Calculated properties

DD-RSH-CAM predicts that Ni on the Li site (Ni_Li) in lithium calcium germanate (Li2CaGeO4) in I-42m, #121 has an ε(3+/+) − E_v of 0.53 eV, an E_c − ε(3+/+) of 7.66 eV, an ε(+/0) − E_v of 6.22 eV and an E_c − ε(+/0) of 1.97 eV.
DD-RSH-CAM gives a vacancy on the O sublattice (V_O) in Al3 N1 O3 in R-3m, #166 an ε(2+/+) − E_v of 3.19 eV, an E_c − ε(2+/+) of 4.13 eV, an ε(+/0) − E_v of 3.47 eV, an E_c − ε(+/0) of 3.84 eV, an ε(0/−) − E_v of 6.64 eV and an E_c − ε(0/−) of 0.67 eV.